Formula, System, Method, Remark, Result
near-interface Si vacancy at SiO₂ on Si(001) (model 3), "8.8 Å into the Si from interface 2, at a site bonded to 4 Si", hybrid DFT (HSE06), one site in one model; the defect moves or rebonds away from this site; this method missed its lab check; includes rebonding, vertical charge transition level above the Si VBM (charge 0 → -1) 1.08 eV; energy gained by relaxing the defect in charge state -1 from the geometry of charge state 0 0.34 eV; vertical charge transition level above the Si VBM (charge -1 → 0) 0.34 eV; energy gained by relaxing the defect in charge state 0 from the geometry of charge state -1 0.40 eV; ΔQ (0/-1) 9.9 amu^½ Å
O vacancy near an interface of the HfO₂/SiO₂/Si(001) stack, "amorphous HfO₂ side of the first SiO₂/HfO₂ boundary, interface 2, depth 1.6 Å, site coordinated to 3 Hf", hybrid DFT (HSE06), one site in one model; one charge is only metastable; the glass itself may hold the carrier; the defect moves or rebonds away from this site; this method missed its lab check; includes rebonding, vertical charge transition level above the Si VBM (charge -1 → 0) 0.39 eV; ΔQ (0/-1) 17.0 amu^½ Å